Computed values

We ran vdW-DF2 on GeSi₄C₄Sn (space group I4̄) and found that its polycrystalline shear wave velocity is 5.310 km/s and its θD^el is 719.9 K.